At the r2SCAN level, a neutral aluminum-on-cobalt antisite (AlCo) in tetragonal ScCo4Al8 [I4/mmm, no. 139] (26-atom cell) shows a density of states within about 0.4 eV of the Fermi level of 0.511 states/eV per atom.
According to PBEsol, rhombohedral KZrTe2 [R3m, no. 160] has a density of states within about 0.4 eV of the Fermi level of 0.492 states/eV per atom.
At the r2SCAN+rVV10 level, neutral interstitial nitrogen (N_{i}) in orthorhombic Ti4N [Cmmm, no. 65] (30-atom cell) shows a density of states within about 0.4 eV of the Fermi level of 0.719 states/eV per atom.
According to LDA, Hf substituting for W in WMn4Ru [F-43m] (1 in 4) (remark: doubtful: the average over energy may be far from the value at the Fermi level itself, and can even change the other way) has a density of states within about 0.4 eV of the Fermi level of 1.175 states/eV per atom.
According to PBEsol, a neutral nitrogen interstitial (N_{i}) in cubic NbIrCo4 [F-43m, no. 216] (24-atom cell) has a density of states within about 0.4 eV of the Fermi level of 1.327 states/eV per atom, a spin polarisation near the Fermi level of -37.46 %, a net spin moment of the cell of 17.74 μB and a largest spin moment on one atom of 1.317 μB.
According to r2SCAN, hexagonal UPdIn [P-62m, no. 189] has a density of states within about 0.4 eV of the Fermi level of 1.137 states/eV per atom, a spin polarisation near the Fermi level of 53.17 % and a largest spin moment on one atom of 2.480 μB. Experimentally, it has an ordered moment of 1.5 μB (ZrNiAl type, single crystal, for U, square-up +-++- structure below 8.5 K, neutron diffraction).
At the PBEsol level, a bismuth substitutional on tin (BiSn) (site 6 of 6) in triclinic Sn6CGe5 [P1, no. 1] (1 in 12) shows a density of states within about 0.4 eV of the Fermi level of 0.220 states/eV per atom.
According to PBEsol, a neutral Pd vacancy in Pd2Au [I4/mmm] (27-atom cell) has a density of states within about 0.4 eV of the Fermi level of 1.208 states/eV per atom.
According to PBEsol, a silver substitutional on gold (AgAu) in tetragonal Au2Cu [I4/mmm, no. 139] (1 in 18) has a density of states within about 0.4 eV of the Fermi level of 0.282 states/eV per atom.
At the HISS+SOC level, BaSi2 [P6/mmm] shows a density of states within about 0.4 eV of the Fermi level of 0.405 states/eV per atom.
At the SOGGA11 level, a neutral Zn-on-La antisite in La2MnZnN [P4/mmm] (30-atom cell) shows a density of states within about 0.4 eV of the Fermi level of 0.758 states/eV per atom, a net spin moment of the cell of 0.000 μB and a largest spin moment on one atom of 2.825 μB.
According to HSE06, tetragonal MgNi4As2 [P42/mnm, no. 136] has a density of states within about 0.4 eV of the Fermi level of 0.405 states/eV per atom.
According to HSE06, a neutral silicon vacancy (VSi) (site 2 of 5) in trigonal Si5C [P-3m1, no. 164] (36-atom cell) has a density of states within about 0.4 eV of the Fermi level of 0.109 states/eV per atom.
At the r2SCAN+D3(BJ)-ATM level, a tin substitutional on niobium (SnNb) in rhombohedral Sc3NbO [R-3m, no. 166] (1 in 7) shows a density of states within about 0.4 eV of the Fermi level of 0.833 states/eV per atom.
At the r2SCAN level, orthorhombic YRuSi [Pnma, no. 62] shows a density of states within about 0.4 eV of the Fermi level of 0.642 states/eV per atom.
According to r2SCAN, MnCr2TaO8 [Cmmm] (remark: not the ground state) has a density of states within about 0.4 eV of the Fermi level of 0.237 states/eV per atom, a spin polarisation near the Fermi level of 99.98 % and a largest spin moment on one atom of 2.764 μB.